Simulation summary

YCo2SiAs (space group I4mm); SevenNet-l3i5 (machine-learned potential); formation enthalpy -0.83 eV atom⁻¹